Computed values

crystal & space group & case & functional & remark & result \\
\hline
Mg$_2$LaAs$_2$ & P$\bar{3}$m1 & ε$_{biax}$ = +4.5% in the (0001) plane & PET-MAD-S 1.6 (machine-learned potential) & - & strain energy E$_s$ 30.70 meV/atom; average in-plane stress (tensile positive) 4.242 GPa \\
SC16 GaAs & Pa$\bar{3}$ & uniaxial strain ε = -4.5% along [111] & r²SCAN & - & strain energy E$_s$ 17.12 meV/atom; uniaxial stress (tension positive) -5.845 GPa \\
3R-MoS$_2$ & R3m & sheared by +2.25% between the [11$\bar{2}$0] and [0001] axes & PET-OMat-S+D3(BJ) (machine-learned potential) & - & strain energy E$_s$ 0.369 meV/atom; shear stress 0.299 GPa \\
Cu2HgSiS2TeSe & P1 & -3% biaxial strain in the (001) plane & PET-OMAD-S (machine-learned potential) & - & strain energy E$_s$ 8.571 meV/atom; average in-plane stress (tensile positive) -2.135 GPa \\
Ta$_4$Mo$_3$ & I4/mmm & uniaxial strain ε = -1% along [100] & EAM (force field) & - & strain energy E$_s$ 0.966 meV/atom; uniaxial stress (tension positive) -1.825 GPa \\
ordered GaSe$_{0.5}$S$_{0.5}$ & Cm & uniaxial strain ∥ [100]: -3%, transverse dimensions constant & rev-vdW-DF2 & doubtful: it relaxed to a cell whose proportions differ from the given one's by over 8% & strain energy E$_s$ 8.087 meV/atom; uniaxial stress (tension positive) -3.573 GPa \\
Pb$_2$MgSe$_3$ & Immm & ε$_{biax}$ = +1% in the (001) plane & MACE-MPA-0 (machine-learned potential) & - & strain energy E$_s$ 1.305 meV/atom; average in-plane stress (tensile positive) 0.761 GPa \\
CuAg7 & Fm-3m & +1% biaxial strain in the (100) plane & EAM (force field) & - & strain energy E$_s$ 1.585 meV/atom; average in-plane stress (tensile positive) 1.535 GPa \\
cubic perovskite BaTiO$_3$ & - & ε$_{biax}$ = -0.8% in the (001) plane & PET-MAD-S 1.6 (machine-learned potential) & - & strain energy E$_s$ 1.750 meV/atom; average in-plane stress (tensile positive) -2.787 GPa \\
ordered Ga$_{0.25}$Al$_{0.75}$P & Pmm2 & ε$_{biax}$ = -1.5% in the (100) plane & SevenNet-0+D3(BJ) (machine-learned potential) & - & strain energy E$_s$ 3.929 meV/atom; average in-plane stress (tensile positive) -2.122 GPa \\
ordered In0.2Ga0.2Al0.6Sb & Cm, #8 & biaxial ε∥ = +1.6%, (001) plane & GAM & - & strain energy E$_s$ 3.520 meV/atom; average in-plane stress (tensile positive) 1.135 GPa \\
WRhNi$_2$ & I4/mmm & under biaxial strain of -1.5% in the (100) plane, other dimensions fixed & MACE-MPA-0 (machine-learned potential) & - & strain energy E$_s$ 11.48 meV/atom; average in-plane stress (tensile positive) -9.946 GPa \\
Ta$_2$Co$_2$Al & P4/mbm & ε$_{biax}$ = +3% in the (001) plane & r²SCAN & doubtful & strain energy E$_s$ 20.30 meV/atom \\
BaZnSb$_2$ & P4/nmm & under biaxial strain of +2.4% in the (001) plane, other dimensions fixed & HSE12s & - & strain energy E$_s$ 11.76 meV/atom; average in-plane stress (tensile positive) 2.416 GPa \\
ordered GaAs$_{0.375}$Sb$_{0.625}$ & P3m1 & sheared by +1.5% between the [11$\bar{2}$0] and [1$\bar{1}$00] axes & r²SCAN & - & strain energy E$_s$ 0.725 meV/atom; shear stress 0.576 GPa \\
full-Heusler MnCo$_2$Si & - & ε$_{biax}$ = +2.4% in the (001) plane & PET-OMat-S (machine-learned potential) & - & strain energy E$_s$ 9.819 meV/atom; average in-plane stress (tensile positive) 5.959 GPa \\
In2O3 & Pbcn & +2.4% shear strain between [001] and [010] & r²SCAN & - & strain energy E$_s$ 1.430 meV/atom; shear stress 1.528 GPa \\
C3Si & Pmma & +1.5% biaxial strain in the (001) plane & SevenNet-l3i5 (machine-learned potential) & doubtful: it relaxed to a cell whose proportions differ from the given one's by over 8% & strain energy E$_s$ 2.830 meV/atom; average in-plane stress (tensile positive) 3.776 GPa \\
Mn$_3$FeAl$_4$ & P4/mmm & uniaxial strain ε = -3% along [001] & PET-OMat-S (machine-learned potential) & doubtful: it relaxed to a cell whose proportions differ from the given one's by over 8% & strain energy E$_s$ 1.456 meV/atom; uniaxial stress (tension positive) -0.947 GPa \\
CsUO3Br & P21/m & +3% uniaxial strain along [010], other dimensions held & GGA-PBEsol & - & strain energy E$_s$ 5.699 meV/atom; uniaxial stress (tension positive) 2.479 GPa \\
TiAuAl & P6$_3$/mmc & ε$_{biax}$ = +0.75% in the (10$\bar{1}$0) plane & PET-OMat-S (machine-learned potential) & - & strain energy E$_s$ 1.240 meV/atom; average in-plane stress (tensile positive) 1.598 GPa \\
In$_3$AlGaP$_2$As$_3$ & Pm & uniaxial strain ε = -1.6% along [001] & PET-OMAD-S (machine-learned potential) & - & strain energy E$_s$ 1.997 meV/atom; uniaxial stress (tension positive) -1.605 GPa \\
CsInBiH & P3m1 & ε$_{biax}$ = +2% in the (0001) plane & MACE-MPA-0 (machine-learned potential) & - & strain energy E$_s$ 3.307 meV/atom; average in-plane stress (tensile positive) 0.760 GPa \\
Zr$_2$Ti$_2$CN$_3$ & R3m & uniaxial strain ε = -1.2% along [0001] & CHGNet 0.3.0 (machine-learned potential) & - & strain energy E$_s$ 0.851 meV/atom; uniaxial stress (tension positive) -2.012 GPa \\